Formula; Symmetry; Case; Functional; Remark; WF [eV]
orthorhombic VW2GeSi5 (100); Fmm2, orthorhombic; film thickness 9.0 Å; PBEsol; -; 4.4
Zr2BTe; P63/mmc; (11-20) surface, 7.2 Å film; r²SCAN; -; 3.8
PdAuIn4; P4/mmm; (101) surface, 7.4 Å film; vdW-DF3-opt2; -; 4.3
Ti3Ir2NiIn2Al; -; (010) film, about 13 Å thick (on the ordered crystal's own axes), with Pb for the outermost In; GAM; -; 4.0
monoclinic Mo2Rh2Pt5 (001); C2/m, monoclinic; film thickness 15.6 Å; r²SCAN; -; 5.0
monoclinic ZrNbTe4; C2/m, monoclinic; two-dimensional structure, 1 monolayer; rVV10; -; 4.8
rhombohedral Y3Se2 (10-11); R-3c, rhombohedral; film thickness 8.5 Å; PBEsol; -; 3.1
orthorhombic ScZr2Bi (001); Cmcm, orthorhombic; film thickness 8.5 Å; r2SCAN+SOC; -; 3.7
tetragonal NiCuAl2 (110); P4/mmm, tetragonal; film thickness 6.1 Å; SCAN+rVV10; doubtful; 4.8
orthorhombic Ir2Si (100); Pnma, orthorhombic; film thickness 10.5 Å; PBEsol; -; 5.0
CaTaN2; R-3m; (10-10) surface, 4.5 Å film; r2SCAN+SOC; -; 3.0
tetragonal YMnPdSi2 (100); I-4m2, tetragonal; film thickness 6.0 Å; HSE06; -; 4.2
tetragonal IrRhCo2 (100); I-4m2, tetragonal; film thickness 3.6 Å; HSE06; -; 4.6
tetragonal ZrNi2Al5 (100); I4/mmm, tetragonal; film thickness 10.0 Å; r2SCAN+SOC; -; 4.4
rhombohedral Zr3TaC2N2 (11-20); R-3m, rhombohedral; film thickness 8.0 Å; r²SCAN; -; 2.9
Sc2Pt4AlGe; Amm2; (010) surface, 3.5 Å film; PBEsol; doubtful; 3.4
CaZnGe; P63/mmc; (11-20) surface, 4.2 Å film; vdW-DF3-opt1; -; 3.5
tetragonal Ag2CuAl (110); P4mm, tetragonal; film thickness 8.5 Å; HSE06; -; 4.3
tetragonal Hf3Mn2Pd (101); P4/mmm, tetragonal; film thickness 9.0 Å; HSE06; -; 3.5
tetragonal V7Co (100); I4/mmm, tetragonal; film thickness 4.1 Å; HSE06; -; 4.7
rhombohedral CoCu2Al4 (11-20); R-3m, rhombohedral; film thickness 5.5 Å; r2SCAN+rVV10; -; 4.3
cubic TaRuCoZn (110); F-43m, cubic; film thickness 8.5 Å; r²SCAN; -; 4.7
tetragonal Hf4SiP (101); P4/mcc, tetragonal; film thickness 4.0 Å; r2SCAN+SOC; -; 3.5
monoclinic Au3Ag8 (100); C2/m, monoclinic; film thickness 4.4 Å; PBEsol; -; 4.6